When an O atom (bonded to 2 In and 1 Zn; to 2 In, 1 Ga and 1 Zn without the defect; 3.27 Å from the defect) at interstitial H (charge -1; as a hydroxyl; nearest metals Ga at 2.4 Å, Zn at 2.5 Å, Ga at 2.5 Å, Zn at 2.7 Å and Zn at 2.8 Å) in amorphous InGaZnO4 (cooled at 3 K/ps) is calculated with LAK on r2SCAN geometries (remark: such values missed their lab check; a learned potential made the glass; it may ionize in a larger cell; metals trap two of the electrons, and in HSE06 such forms are almost never as stable as charge +1; includes a lasting rearrangement of the glass), the quadrupole coupling C_Q of ¹⁷O is 1.74 MHz.